The complex formed by a substitutional Se dopant and a Ni interstitial defect (Se_{Si}–Ni_{i}) in diamond cubic silicon (Fd-3m) (charge +1, spin 1/2, about Cs symmetry, nucleus: Se with 1 Ni at 2.43 Å and 4 Si at 2.46 to 2.68 Å, part of the defect, 2.49 Å from the atom with the most spin) was studied in hybrid DFT (HSE06) (remark: probably depends on the cell's size), where its net spin on the atom (in its Voronoi cell) equals 0.046 electrons, its net s spin on the atom (in its PAW sphere) equals 0.054 electrons, its net p spin on the atom (in its PAW sphere) equals -0.014 electrons and its net d spin on the atom (in its PAW sphere) equals 0.002 electrons.

Within DD-PBE0 on HSE06 geometries, La on Hf's site next to interstitial H in HfSiO4 (I41/amd) (charge +1, spin 1/2, about C1 symmetry, nucleus: La with 8 O at 2.24 to 2.50 Å and 1 H at 2.64 Å, part of the defect, 4.79 Å from the atom with the most spin) (remark: the defect's images may have set the spin's place) is found to have a net spin on the atom (in its Voronoi cell) of 0.004 electrons.

Within r²SCAN on HSE06 geometries, Cu on Y's site in cubic Y2O3 (Ia-3) (charge +2, spin 1, on the Y site with 6 O at a mean 2.28 Å, about C1 symmetry, nucleus: Y with 6 O at 2.18 to 2.36 Å, 2.27 Å from the atom with the most spin) (remark: a lower, rearranged state exists) is found to have a net spin on the atom (in its Voronoi cell) of -0.014 electrons.

Within PBEsol on HSE06 geometries, the complex formed by a Cl atom occupying an O lattice site and a Ta atom occupying a Zr lattice site (Cl_{O}–Ta_{Zr}) in m-zirconia (charge 0, spin 1, on the O site with 3 Zr at a mean 2.09 Å, about C1 symmetry, nucleus: Zr with 7 O at 2.05 to 2.28 Å, 3.19 Å from the atom with the most spin) is found to have a net spin on the atom (in its Voronoi cell) of 0.078 electrons.

Within DD-PBE0 on HSE06 geometries, Ga on Ge's site next to N on Ge's site in diamond-cubic Ge (Fd-3m) (at the measured lattice, charge -1, spin 1/2, about C3v symmetry, nucleus: Ge with 4 Ge at 2.45 to 2.47 Å, 6.36 Å from the atom with the most spin, mean of 6 alike) (remark: the cell is far too small for this state; sensitive to the k-mesh) is found to have a net spin on the atom (in its Voronoi cell) of 0.012 electrons.

The complex formed by a Si atom occupying a Hf lattice site and an O self-interstitial (Si_{Hf}–O_{i}) in polar orthorhombic hafnium oxide (Pca21) (charge -1, spin 1/2, about C1 symmetry, nucleus: Si with 6 O at 1.75 to 2.00 Å, part of the defect, 1.76 Å from the atom with the most spin) was studied in r²SCAN on HSE06 geometries (remark: this charge is never the stable one; the electron may be partly the host's own), where its net spin on the atom (in its Voronoi cell) equals -0.003 electrons.

Within r²SCAN on HSE06 geometries, a substitutional Y dopant (Y_{C}) in cubic diamond (carbon) (charge +2, spin 3/2, about C3v symmetry, nucleus: Y with 12 C at 2.00 to 2.61 Å, part of the defect, 2.0 Å from the atom with the most spin) (remark: the ground state is unsure) is found to have a net spin on the atom (in its Voronoi cell) of 0.285 electrons.

Within PBEsol on HSE06 geometries, vanadium (V, which isn't a vacancy) on Si's site next to interstitial H in 4H-SiC (P63mc) (4H polytype, charge +1, spin 1/2, on the quasi-cubic site of Si, about C1 symmetry, nucleus: V with 1 H at 1.85 Å, 4 C at 1.89 to 2.19 Å and 3 Si at 2.55 to 2.62 Å, part of the defect and with the most spin) is found to have a net spin on the atom (in its Voronoi cell) of 0.803 electrons.